DFT results

r²SCAN+rVV10 predicts that RbNi3O4 (P4/mmm) (remark: the magnetic order is undecided) has a net magnetic moment μ of 0.38 μB per atom.

r²SCAN+U predicts that Be4CrO5 (P4_2/mmc, no. 131) has an atomic volume of 7.7 Å3/atom.

GGA-PBEsol predicts that Mg2CuAs2 (P3m1, no. 156) has a formation energy from the elements of -0.33 eV/atom.

r²SCAN predicts that Cd(CN)2 (P-3m1, no. 164) has an atomic volume of 18.0 Å3/atom.